Simulation summary

free-standing ZrO2 slab (parent phase: polar orthorhombic Pca21, orientation: (011), cation layers: 8), polar axis along c, each face with 3 extra O in peroxide form per 38 Å² surface cell by one-shot HSE06 on r²SCAN+rVV10 orbitals and geometries (remark: not checked against measurements) → energy of the uncleaved crystal above the bulk monoclinic phase (space group P21/c) 62.4 meV per cation
T-phase (P42/nmc) HfO2 (101) film with 5 layers of metal ions and vacuum on both sides, top and bottom surfaces each with 5 H2O added per 45 Å², Miller indices of the 3.6 × 3.6 × 5.2 Å cell by PBEsol on r²SCAN+rVV10 geometries (remark: not checked against measurements) → energy of the uncleaved crystal above the bulk monoclinic phase (space group P21/c) 134.8 meV per cation
free-standing Hf0.5Zr0.5O2 slab (parent phase: non-polar orthorhombic Pbcn, orientation: (111), cation layers: 5), indexed with a = 4.9 Å, b = 5.7 Å, c = 5.2 Å, alternating Hf/Zr layers, no adsorbates by LDA on r²SCAN+rVV10 geometries (remark: not checked against measurements) → energy of the uncleaved crystal above the bulk monoclinic phase (space group P21/c) 194.4 meV per cation